DFT results

Calculations on Pb2O3 (P21/c) (+1.2% uniaxial strain along [100]) with PBE yield a calculated band gap of 1.13 eV. With r²SCAN, we obtain for LaZn2 (Imma) (+1.6% biaxial strain in the (001) plane) a calculated band gap of 0.00 eV. With LDA, we obtain for Al3B5P8 (Pmm2) a calculated band gap of 0.64 eV. Calculations on a freestanding sheet of AsNbSe₄ (on the lattice of AsNbS4) with RPBE+SOC yield a calculated band gap of 0.00 eV. Experiment gives unstrained Ga0.5In0.5As (alloy, F-43m) a band gap of 0.81 eV. Calculations on InGaAs2 (P-4m2) (on the lattice of InGaP2) with PBEsol yield a calculated band gap of 0.48 eV. Calculations on InAl2P3 (P3m1) (at 8 GPa) with GW (G0W0@PBE) yield a calculated band gap of 1.69 eV. With HSE06, we obtain for a freestanding sheet of zirconium disulphide (ZrS₂) a calculated band gap of 1.91 eV. Calculations on hexagonal ScNbSb₂Cl₂ (P6̄m2, hexagonal) (on the lattice of ScNbAs2Cl2) with PBE+D3(BJ) yield a calculated band gap of 0.00 eV.